Calculated properties

Crystal; System; Method; Remark; Nitrogen 1s ionisation energy referred to the adsorbate-free surface's vacuum level after calibration against a single measured line [eV]
amorphous SiO₂ surface at a coverage of 4.1 OH per nm²; "N atom (in a molecule with no bond to the surface; bonded to 2 C and Zr; one of 3 alike) of intact adsorbed ZrCp(NMe2)3, surface coverage 0.69 nm⁻²"; r2SCAN ΔSCF on r2SCAN+rVV10 geometries; "its lab check passed, but had no case like this; one small patch, and a learned potential made the glass; the surface is metastable, as it has a lower form; at best metastable, as a reacted form is lower"; 403.46